First-principles data

Calculations on Mn8Co10NiPd (space group I4/mmm) with BEEF-vdW (remark: doubtful: it includes the strain energy of another functional's geometry) yield an energy of formation of 0.04 eV per atom.
Calculations on rhombohedral SnGe₃Pb₃C₃ (space group R3m, no. 160) with HSE06 hybrid DFT (remark: doubtful: it includes the strain energy of another functional's geometry) yield an energy of formation of 1.19 eV per atom.
With DFT-LDA, we obtain for hexagonal Ti₂AlN (space group P6₃/mmc, no. 194) (remark: doubtful: it includes the strain energy of another functional's geometry) an energy of formation of -1.46 eV per atom.
Calculations on monoclinic Cd₂Ge₂PAs₃ (space group C2, no. 5) with PET-MAD-S 1.6+D3(BJ) (machine-learned potential) yield an energy of formation of -0.14 eV per atom.
With SOGGA, we obtain for monoclinic NiMoAlB₂ (space group C2/m, no. 12) an energy of formation of -0.25 eV per atom.
With DFT-LDA, we obtain for VRh3 (space group P63/mmc) (remark: doubtful: it includes the strain energy of another functional's geometry) an energy of formation of -0.41 eV per atom.
With PET-OMat-S (machine-learned potential), we obtain for tetragonal Pt₄Ni₃PdGe₄ (space group I-42m, no. 121) an energy of formation of -0.37 eV per atom.
With vdW-DF3-opt1, we obtain for BaCaZn2Sn2 (space group Imm2) (remark: doubtful: it includes the strain energy of another functional's geometry) an energy of formation of -0.53 eV per atom.
Calculations on Sc2In2TeSe3 (space group R3m) with r2SCAN meta-GGA yield an energy of formation of -1.27 eV per atom.
Calculations on hexagonal CaC₁₂ (space group P6/mmm, no. 191) with HSE06+D3(BJ) (remark: doubtful: it includes the strain energy of another functional's geometry) yield an energy of formation of 0.00 eV per atom.
Calculations on tetragonal La₃Zn₂Al (space group P4/mmm, no. 123) with r2SCAN meta-GGA yield an energy of formation of -0.34 eV per atom.
Calculations on Ru4Co4Si3Ge (space group Pm) with r2SCAN meta-GGA yield an energy of formation of -0.27 eV per atom.
With PBEsol+D3(BJ), we obtain for monoclinic In₂Al₅P₄Sb₃ (space group Cm, no. 8) (remark: doubtful: it includes the strain energy of another functional's geometry) an energy of formation of -0.18 eV per atom.
With r2SCAN meta-GGA, we obtain for monoclinic BaH₂O₇Cl₂ (space group C2/c, no. 15) an energy of formation of -0.92 eV per atom. Experiment gives it a formation enthalpy of -1066 kJ/mol (298.15 K).
With GAM, we obtain for monoclinic Cu₃Ag₆Pd₃Sn₄ (space group Cm, no. 8) (remark: doubtful: it includes the strain energy of another functional's geometry) an energy of formation of -0.17 eV per atom.
Calculations on tetragonal MoRh₂Al (space group P4/mmm, no. 123) with HSE06 hybrid DFT (remark: doubtful: it includes the strain energy of another functional's geometry) yield an energy of formation of -0.77 eV per atom.
With r2SCAN meta-GGA, we obtain for monoclinic TaWMo₃S₁₀ (space group Cm, no. 8) (remark: doubtful: it includes the strain energy of another functional's geometry) an energy of formation of -1.02 eV per atom.
With rVV10, we obtain for monoclinic HfZrSSe₃ (space group Cm, no. 8) an energy of formation of -1.39 eV per atom.
Calculations on monoclinic Zn₆S₅Se (space group C2, no. 5) with r2SCAN+SOC (remark: doubtful: it includes the strain energy of another functional's geometry) yield an energy of formation of -0.97 eV per atom.
With rVV10, we obtain for monoclinic ScTl₅S₄ (space group C2/m, no. 12) an energy of formation of -0.83 eV per atom.
With PET-MAD-S 1.6 (machine-learned potential), we obtain for monoclinic Li₄SiGeS₆ (space group Cm, no. 8) an energy of formation of -1.13 eV per atom.
Calculations on monoclinic Sr₂Ni₂SnSi₃ (space group Cm, no. 8) with HSE06 hybrid DFT yield an energy of formation of -0.47 eV per atom.
Calculations on monoclinic Pd₆AuSb₂ (space group C2/m, no. 12) with mBEEF (remark: doubtful: it includes the strain energy of another functional's geometry) yield an energy of formation of -0.40 eV per atom.
Calculations on Ag5In2Sn2 (space group P-1) with r2SCAN meta-GGA yield an energy of formation of 0.06 eV per atom.
With r2SCAN+D3(BJ), we obtain for In2Ga4Te5Se (space group Cm) an energy of formation of -0.46 eV per atom.
With DFT (PBEsol), we obtain for monoclinic LiFeSn₂O₆ (space group C2/c, no. 15) (remark: not the ground state) an energy of formation of -1.55 eV per atom.
Calculations on triclinic Sc₅InSb₂Te₄ (space group P1, no. 1) with SevenNet-l3i5 (machine-learned potential) yield an energy of formation of -0.97 eV per atom.
With r2SCAN+rVV10, we obtain for β′-MoO3 (space group P21/c) an energy of formation of -2.09 eV per atom. As measured, MoO3 (orthorhombic, Pnma) has a formation enthalpy of -745 kJ/mol (298 K).
Calculations on monoclinic Pt₅Cu₇ (space group C2/m, no. 12) with DFT (PBEsol) yield an energy of formation of -0.11 eV per atom.
Calculations on BaY3Ru (space group Pmma) with r2SCAN+SOC yield an energy of formation of -0.20 eV per atom.
Calculations on orthorhombic Fe₅Pt₄Ni (space group Pmmm, no. 47) with HSE06 hybrid DFT (remark: doubtful: it includes the strain energy of another functional's geometry) yield an energy of formation of -0.43 eV per atom.
Calculations on orthorhombic La₃Cu (space group Pnma, no. 62) with HSE06 hybrid DFT (remark: doubtful: it includes the strain energy of another functional's geometry) yield an energy of formation of -0.07 eV per atom.